Computed values

Q: What does r²SCAN ΔSCF on r²SCAN+rVV10 geometries give for an N atom (bonded to H, C and N; donating an H bond to N) of intact adsorbed 1,2,4-triazole on clean (100)-oriented TiN surface (coverage = 0.86/nm2) (remark: its lab check passed, but had no case like this)?
A: The N 1s core-electron binding energy (CEBE) from E_F on a scale anchored to one measured line is 401.83 eV, the ΔBE(N 1s) vs. the substrate peak is 4.61 eV, the initial-state component of the N 1s binding energy shift with respect to the substrate line is 3.78 eV and the final-state term of ΔE_B(N 1s) relative to the substrate peak is 0.83 eV.

Task: estimate the HSE06 ΔSCF on r²SCAN+rVV10 geometries result for an N atom (in C6H18HfN3; bonded to 2 C and Hf, and to Hf of the surface; one of 2 alike) of the adsorbed product of the step Hf(NMe2)4 → Hf(NMe2)3* + NMe2* on clean m-HfO₂(1̄11) (coverage = 0.76/nm2) (remark: its lab check passed, but had no case like this; the product may have lower forms).
Answer: N 1s core-level binding energy (CLBE, from the surface's pre-adsorption vacuum level, aligned to one measured peak) 403.36 eV

Task: estimate the r²SCAN ΔSCF on r²SCAN+rVV10 geometries result for an N atom (in C7H14HfN3; bonded to 2 C and Hf; accepting an H bond from N) of the adsorbed product of the step N-Hf(C5H5)(NMe2)2* + N2H4 → N-Hf(C5H5)(NMe2)(NHNH2)* + HNMe2 (earlier: HfCp(NMe2)3 binds at N-H and loses NMe2 as HNMe2) on (0001) surface of β-Si₃N₄ with NH₂ and NH coverages of 6.0 and 6.0 nm⁻² (coverage = 0.67/nm2) (remark: its lab check passed, but had no case like this; the product may have lower forms).
Answer: N 1s core-level binding energy (CLBE, from the surface's pre-adsorption vacuum level, aligned to one measured peak) 401.65 eV, ΔBE(N 1s) vs. the substrate peak 1.23 eV, initial-state component of the N 1s binding energy shift with respect to the substrate line 0.91 eV and final-state term of ΔE_B(N 1s) relative to the substrate peak 0.32 eV

Task: estimate the r²SCAN ΔSCF on r²SCAN+rVV10 geometries result for an N atom (bonded to 2 H and N) of intact adsorbed N2H4 on a-Al₂O₃ (7.2 F/nm²) (coverage = 0.90/nm2) (remark: its lab check passed, but had no case like this; one small patch, and a learned potential made the glass; the surface is metastable, as it has a lower form).
Answer: N 1s core-level binding energy (CLBE, from the surface's pre-adsorption vacuum level, aligned to one measured peak) 407.22 eV

Q: What does RPBE ΔSCF on r²SCAN+rVV10 geometries give for an N atom (bonded to 2 C and Ta, and to Ru of the surface; one of 2 alike) of intact adsorbed Ta(NMe2)5 on clean (110)-oriented RuAl surface (coverage = 1.00/nm2) (remark: its lab check passed, but had no case like this; at best metastable, as a reacted form is lower)?
A: The N 1s core-electron binding energy (CEBE) from E_F on a scale anchored to one measured line is 398.54 eV.

Q: What does PBEsol ΔSCF on r²SCAN+rVV10 geometries give for an N atom (in a molecule with no bond to the surface; bonded to 2 N; accepting 2 H bonds from O) of intact adsorbed benzotriazole on α-cristobalite SiO2(101) with 4.9 single silanols per nm² (coverage 0.61 per nm²) (remark: its lab check passed, but had no case like this)?
A: The N 1s core-level binding energy (CLBE, from the surface's pre-adsorption vacuum level, aligned to one measured peak) is 406.39 eV.

Task: estimate the r²SCAN ΔSCF on r²SCAN+rVV10 geometries result for an N atom (bonded to 2 C and Hf) of intact adsorbed Hf(NMe2)4 on bare a-InGaZnO₄ surface (coverage = 0.86/nm2) (remark: its lab check passed, but had no case like this; one small patch, and a learned potential made the glass; partly dissociated, with a bond stretched by over 18%).
Answer: N 1s core-level binding energy (CLBE, from the surface's pre-adsorption vacuum level, aligned to one measured peak) 403.63 eV

Task: estimate the r²SCAN ΔSCF on r²SCAN+rVV10 geometries result for an N atom (in C2H6N; bonded to 2 C, and to Al of the surface) of the adsorbed product of the step Hf(NMe2)4 → Hf(NMe2)3* + NMe2* on clean (101̄0)-oriented AlN surface (coverage = 1.08/nm2) (remark: its lab check passed, but had no case like this; the product may have lower forms).
Answer: N 1s core-level binding energy (CLBE, from the surface's pre-adsorption vacuum level, aligned to one measured peak) 402.75 eV, ΔBE(N 1s) vs. the substrate peak 1.64 eV, initial-state component of the N 1s binding energy shift with respect to the substrate line 1.21 eV and final-state term of ΔE_B(N 1s) relative to the substrate peak 0.43 eV

Task: estimate the RPBE ΔSCF on r²SCAN+rVV10 geometries result for an N atom (bonded to 2 C and Hf, and to 2 Mo of the surface) of intact adsorbed Hf(NMe2)4 on O-covered Mo(110) (0.50 ML, threefold sites, 2×1) (coverage = 0.89/nm2) (remark: its lab check passed, but had no case like this; partly dissociated, with a bond stretched by over 18%; at best metastable, as a reacted form is lower).
Answer: N 1s core-electron binding energy (CEBE) from E_F on a scale anchored to one measured line 398.46 eV

Q: What does PBEsol ΔSCF on r²SCAN+rVV10 geometries give for an N atom (bonded to 2 C and Si, and to Si of the surface) of intact adsorbed SiMe3(NMe2) on Si(100)-(2×1), with one F on each dimer atom (coverage 0.85 per nm²) (remark: its lab check passed, but had no case like this)?
A: The N 1s core-level binding energy (CLBE, from the surface's pre-adsorption vacuum level, aligned to one measured peak) is 406.19 eV.